First-principles data

Calculations on tetragonal ZrIn (space group #129) (using the ZrAg cell parameters) with DFT-PBEsol yield a ρ0λ within the basal plane of 8.409 10⁻¹⁶ Ω m² and a ρλ product along [001] of 14.60 10⁻¹⁶ Ω m².

Calculations on hcp Sc (space group #194) with DFT (LDA) yield a ρ0λ within the basal plane of 13.34 10⁻¹⁶ Ω m² and a ρλ product along [001] of 5.042 10⁻¹⁶ Ω m².

Calculations on tetragonal CuAl3 (space group #139) with DFT-r2SCAN yield a ρ0λ within the basal plane of 5.931 10⁻¹⁶ Ω m² and a ρλ product along [001] of 6.758 10⁻¹⁶ Ω m².

With DFT-PBEsol, we obtain for trigonal NiCuAl3 (space group #156) a ρ0λ within the basal plane of 13.05 10⁻¹⁶ Ω m², a ρλ product along [001] of 17.76 10⁻¹⁶ Ω m², a polycrystalline Poisson's ratio ν (Hill average) of 0.225, a longitudinal sound velocity vl (polycrystalline) of 7.142 km s⁻¹, a transverse wave speed cT in a polycrystalline solid of 4.256 km s⁻¹ and a θD from the mean sound velocity of 582.8 K.

With DFT-r2SCAN, we obtain for cubic Cu (space group #225) (under uniaxial strain of +3% in the [111] direction) a ρ0λ within the basal plane of 6.636 10⁻¹⁶ Ω m², a ρλ product along [001] of 6.724 10⁻¹⁶ Ω m², an elastic strain energy of 6.101 meV per atom and a uniaxial normal stress (compression negative) of 6.056 GPa.

Calculations on tetragonal Hf2CN (space group #123) with DFT-PBEsol yield a ρ0λ within the basal plane of 11.45 10⁻¹⁶ Ω m² and a ρλ product along [001] of 10.45 10⁻¹⁶ Ω m².

Calculations on omega-phase Ti with DFT-r2SCAN yield a ρ0λ within the basal plane of 18.48 10⁻¹⁶ Ω m² and a ρλ product along [001] of 20.86 10⁻¹⁶ Ω m².

Calculations on hexagonal close-packed Os (external pressure of 4.5 GPa) with DFT-PBEsol yield a ρ0λ within the basal plane of 6.329 10⁻¹⁶ Ω m² and a ρλ product along [001] of 4.285 10⁻¹⁶ Ω m².

Calculations on AlB2-type LuB2 with DFT-PBEsol yield a ρ0λ within the basal plane of 9.405 10⁻¹⁶ Ω m² and a ρλ product along [001] of 11.61 10⁻¹⁶ Ω m².

With DFT-r2SCAN, we obtain for AlB2-type NbB2 (space group P6/mmm) a ρ0λ within the basal plane of 6.125 10⁻¹⁶ Ω m² and a ρλ product along [001] of 5.877 10⁻¹⁶ Ω m².

Calculations on hcp Ag (space group P63/mmc) with DFT-PBE yield a ρ0λ within the basal plane of 8.475 10⁻¹⁶ Ω m² and a ρλ product along [001] of 9.028 10⁻¹⁶ Ω m².

With DFT-PBE, we obtain for α-Al (ε_biax = +0.8% in the (111) plane) a ρ0λ within the basal plane of 4.960 10⁻¹⁶ Ω m² and a ρλ product along [001] of 5.042 10⁻¹⁶ Ω m².

Calculations on tetragonal Hf2Au (space group #139) with DFT-r2SCAN yield a ρ0λ within the basal plane of 19.39 10⁻¹⁶ Ω m² and a ρλ product along [001] of 31.68 10⁻¹⁶ Ω m².

Calculations on rock-salt ScS (ε_biax = +2% in the (111) plane) with RPBE yield a ρ0λ within the basal plane of 9.164 10⁻¹⁶ Ω m², a ρλ product along [001] of 9.210 10⁻¹⁶ Ω m², an elastic strain energy of 5.820 meV per atom and a mean biaxial stress (tension positive) of 2.581 GPa.

Calculations on TaW (space group P4/nmm) with DFT-PBEsol yield a ρ0λ within the basal plane of 6.863 10⁻¹⁶ Ω m² and a ρλ product along [001] of 7.691 10⁻¹⁶ Ω m².

With DFT-PBEsol, we obtain for NiAs-type SnCu (external pressure of 6 GPa) a ρ0λ within the basal plane of 8.313 10⁻¹⁶ Ω m² and a ρλ product along [001] of 10.15 10⁻¹⁶ Ω m².